B2GP-PLYP-D3(BJ)//ωB97X-D3(BJ) predicts that the gas-phase dissociative ionization e⁻ + AlMe(hfac) → AlMe + hfac⁺ (rearranged) + 2 e⁻ (hfac: hexafluoroacetylacetonato) (remark: not checked against measurements) has a thermochemical onset at 0 K of 15.37 eV.
r²SCAN+rVV10 gives a substrate-free alpha-Ga2O3 film (R-3c corundum) with (11-20) orientation and 5 layers of cations (indexing cell: 5.0 × 5.0 × 13.4 Å, adsorbates: none) (remark: not checked against measurements) a diagonal component of the surface stress tensor along the 5.33 Å cell edge (tension positive) of 1.37 N/m, a surface stress f⊥ (perpendicular to the 5.33 Å cell edge, positive for tension) of 3.83 N/m and an absolute value of the shear surface stress τxy with x parallel to the 5.33 Å lattice vector of 1.19 N/m.
r²SCAN ΔSCF on r²SCAN+rVV10 geometries gives a C atom (bonded to 3 H and C; one of 2 alike) of intact adsorbed iPrOH on O-covered Ir(111) (0.25 ML, fcc sites, 2×2) (surface coverage 0.98 nm⁻²) (remark: not checked against measurements) an initial-state part of the C 1s shift (relative to C bonded to 3 H and C in gaseous iPrOH, after adding the adsorbate-free surface's work function) of 1.19 eV.
GGA-PBEsol gives the Al adatom on Al/Ta-terminated D022 Al3Ta(112) (bulk-terminated surface) (remark: the same calculation in r2SCAN missed its lab check on pure metals' adatoms; uses lower magnetic states in which it wasn't relaxed) a migration barrier along [11-1] of 0.19 eV, an E_f + Em, diffusion ∥ [11-1], stoichiometric, 300 °C of 0.84 eV, a migration energy perpendicular to [11-1] of 0.36 eV and an activation energy for diffusion perpendicular to [11-1] (formation + migration), stoichiometric crystal at 300 °C of 1.01 eV.
PBE0-D3(BJ)//ωB97X-D3(BJ) predicts that the post-reaction complex of the ligand exchange SiH2Cl2 + AlH3 → SiH3Cl + AlH2Cl in the gas phase (S = 0) (remark: not checked against measurements) has a ΔH_298 with respect to the isolated reactants of -107.3 kJ mol⁻¹.
HSE06-D3(BJ)//r²SCAN+rVV10 gives the reaction Zn(acnac)* + F* → Zn vacancy + ZnF(acnac)(g) (acnac = 4-iminopent-2-en-2-olate) at a top Zn atom (originally bonded to 4 F and 1 O) on F-terminated wurtzite ZnO(10-10) with 11.9 F/nm² (1.34 nm² surface cell) (remark: not checked against measurements; the surface is metastable, as it has a lower form) a desorption energy of the etching product of 2.52 eV.
transition-state theory on optB88-vdW//r²SCAN+rVV10 gives the reaction O-H* + Mo(NtBu)2(NMe2)2 → O-Mo(NtBu)(NHtBu)(NMe2)2* (Mo(NtBu)2(NMe2)2 = bis(tert-butylimido)bis(dimethylamido)molybdenum) on Cu2O(100) with a bridging OH density of 5.6 nm⁻², as a model of the native oxide on Cu (A = 1.43 nm², P = 10 Pa) (remark: r2SCAN+rVV10 missed its lab check on sticking probabilities; a higher saddle may lie on the way; an unconfirmed saddle; from a constrained structure, not a true saddle; with estimated vibrations) a log10 of the rate constant from the adsorbed state in s⁻¹ at 250 °C of 5.0.
HSE predicts that a substitutional silver impurity at the silicon site (AgSi) in zincblende SiC has an emission linewidth at 300 K for hole capture by the -1 charge state of 0.37 eV.
RPA@PBEsol//r²SCAN+rVV10 gives acetylacetone (enol) adsorbed on bare monoclinic ZrO2(-111) (molecularly adsorbed at 0.75 per nm²) (remark: not checked against measurements; at best metastable, as a reacted form is lower in r2SCAN+rVV10) an electronic adsorption energy ΔE_ads, exothermic negative of -1.63 eV.
HSE06 on r²SCAN geometries predicts that an H atom (neighbours Zn at 1.64 Å (which has 2 O), In at 1.89 Å (5 O); nearest O at 2.50 and 2.60 Å; H at 2.25 Å) at an O vacancy holding two H (charge 0; as two H on metals; the missing O was bonded to 1 In, 1 Ga and 1 Zn; nearest metals Zn at 1.5 Å, Ga at 2.0 Å, In at 2.2 Å, Ga at 2.8 Å and Zn at 3.7 Å) in amorphous In-Ga-Zn-O (In:Ga:Zn = 2:1:1) (remark: such values missed their lab check, which had only other elements; a learned potential made the glass) has a NQCC C_Q for ²H of 0.049 MHz and an electric field gradient asymmetry parameter of 0.71.
GGA-PBEsol gives La/Ta-codoped HfO2 in the antipolar Pbca phase, 12.5 cation% La and 12.5 cation% Ta (fully relaxed, single Hf24La4Ta4O64 SQS) (remark: not checked against measurements; the polar phase is strongly distorted) a ΔE relative to the polar Pca2_1 phase of -7.5 meV per formula unit.
r²SCAN predicts that an In atom (bonded to 6 O at 2.06 to 2.33 Å) (the lower in coupling of 2 such) in amorphous In-Ga-Zn-O (In:Ga:Zn = 4:1:1) (defect-free, melt-quenched sample 4) (remark: such values missed their lab check, which had only other elements; a learned potential made the glass) has an indium-115 quadrupolar coupling C_Q of -243 MHz and an electric field gradient asymmetry parameter of 0.37.